First-principles data

CoMg4Zn4 intermetallic [#174] by DFT (PBEsol) (remark: doubtful: the cell and its end members may not have kept one structure) -> energy of mixing from CoZn8 and CoMg8 in the P-62m structure -7.733 meV/atom